PBEsol0 predicts that KLuO₂ [P6₃/mmc] (external pressure of 5 GPa) has a computed minimum vertical band gap of 6.310 eV.

hybrid DFT (HSE06) predicts that CdMnOS [Pmmn] (AFM ↑↑↓↓) has a maximum spin magnetic moment on a single atom of 4.277 μ_B.

DFT (r2SCAN) gives Sr₂PdGa₃ [Fmmm] an E_f of -0.61 eV atom⁻¹.

RPA@r2SCAN gives Ti4CrFe3 [P4/mmm] (remark: doubtful: it includes the strain energy of another functional's geometry) an E_f of -0.23 eV atom⁻¹.

DFT (r2SCAN) predicts that Al₇P₂As₃Sb₂ [Cm] (with the lattice vectors of Ga₇P₂As₃Sb₂) has a mean NN distance of 2.443 Å and an average distance from the Al site to its 4 nearest neighbors of 2.488 Å.

r2SCAN+rVV10 gives C5Cl8F4N2O [C2/c] a conduction-band effective mass of 2.09 m₀.

rev-vdW-DF2 gives SnTe [Pnma] (+2.4% (100) biaxial strain, out-of-plane dimension fixed) a computed band-gap energy of 0.41 eV. Experiment gives unstrained SnTe (NaCl type, Fm-3m) a band gap of 0.3 eV.

MACE-MPA-0 (machine-learned potential) predicts that Cu₂CdGeS₂Te₂ [Ama2] ((100) biaxial strain, ε = +0.8%) has a strain-induced change in total energy of 0.798 meV per atom and a ⟨σ∥⟩ (tension positive) of 0.647 GPa.

BEEF-vdW predicts that Mn₃Co₄Al [Cmmm] (ordered Cmmm structure with 42% unlike-atom pairs) (remark: doubtful: it includes the strain energy of another functional's geometry) has an E_f of -0.20 eV atom⁻¹.

DFT-PBEsol gives HfZrZn₄ [Immm] a near-Fermi-level density of states (DOS, window half-width ≈ 0.2 eV) of 0.700 states/eV per atom.

MACE-MPA-0 (machine-learned potential) predicts that Au₅Ge [R32] has an E_f of 0.05 eV atom⁻¹.

r2SCAN+rVV10 predicts that Se₂S [P1] ((001) biaxial strain, ε = -2.4%) has a conduction-band effective mass of 0.34 m₀.